| Compound | Symmetry | System | Theory | Remark | Specific surface energy [J m⁻²] |
|---|---|---|---|---|---|
| rhombohedral Ga₅P₃As₂ | R3m | (112̄0) surface, slab thickness = 7.8 Å | revTPSS | doubtful: it includes the strain energy of another functional's geometry | 0.66 |